First-principles data

Task: estimate the r2SCAN+rVV10 result for HfZrO4 (Cmmm) (remark: doubtful: it includes the strain energy of another functional's geometry).
Answer: total-energy difference E − E_Pmmn 29.37 meV atom⁻¹

Task: estimate the PBE result for ditantalum pentoxide (Pbam).
Answer: total-energy difference E − E_Pmmn 56.73 meV atom⁻¹